First-principles data

Crystal & Space group & System & Method & Remark & Result \\
\hline
hexagonal Hf & P6$_{3}$/mmc & Cr interstitial migration & optB86b-vdW on r²SCAN geometries & not checked against measurements & highest saddle-point energy along the Cr diffusion path relative to bulk Cr 2.69 eV \\
cubic Nb & Im$\bar{3}$m & Li interstitial migration & optB86b-vdW on r²SCAN geometries & not checked against measurements & highest saddle-point energy along the Li diffusion path relative to bulk Li 3.54 eV \\